Computed values

lithium barium chromium oxide (Li2BaCrO4) [I-42m]; r²SCAN; reciprocal of the direction-averaged inverse hole effective mass: 2.442 m0; modulus of rigidity (Hill average): 30.73 GPa; E_Hill: 82.13 GPa; stiffness matrix element C11: 134.6 GPa; stiffness matrix element C12: 67.63 GPa; stiffness matrix element C13: 57.18 GPa
intermetallic Sc3Ir2Mg3 [P-62m]; MACE-MPA-0 (machine-learned potential); lowest optical phonon frequency at Γ (imaginary shown as negative): 67.54 cm^-1
BiAu3Na2RbP [R3m]; r²SCAN; E_f: -0.44 eV/atom
intermetallic Pt3Pd5 [I-4m2]; BEEF-vdW; average volume per atom: 15.8 Å^3/atom